First-principles data

Compound	Case	Theory	Remark	Result
H-covered Si(111) surface, apart from the reacting sites	reaction SiH4(g) → SiH3* + H* (dissociative adsorption) at two neighbouring top atoms (bare Si and bare Si), lateral cell area of 1.15 nm²	transition-state theory on rev-vdW-DF2//r2SCAN+rVV10	r2SCAN+rVV10 missed its lab check on barriers	log10 of the rate of crossing the barrier in s⁻¹ (from the gas at 1 Torr, per free site, 400 °C) 4.8; log10 of the rate of crossing the barrier in s⁻¹ (from the gas at 1 Torr, per free site, 600 °C) 4.5; log10 of the rate of crossing the barrier in s⁻¹ (from the gas at 1 Torr, per free site, 800 °C) 4.4; log10 of the rate of crossing the barrier in s⁻¹ (from the gas at 1 Torr, per free site, 1000 °C) 4.3
OH/H-terminated AlN(10-10) (one OH per surface Al, one H per surface N)	etch step *Al + *OH + HF(g) → *Al-F + H2O(g) (HF turning OH into H2O), 0.93 nm² slab model	transition-state theory on r2SCAN+rVV10	not checked against measurements; the surface is metastable, as it has a lower form	log10 of the rate of crossing the barrier in s⁻¹ (from the gas at 1 Torr, per free site, 600 °C) 4.7; log10 of the rate constant of crossing the barrier in s⁻¹ (from the adsorbed state, 25 °C) 7.8; log10 of the rate constant of crossing the barrier in s⁻¹ (from the adsorbed state, 250 °C) 9.7; log10 of the rate constant of crossing the barrier in s⁻¹ (from the adsorbed state, 600 °C) 10.7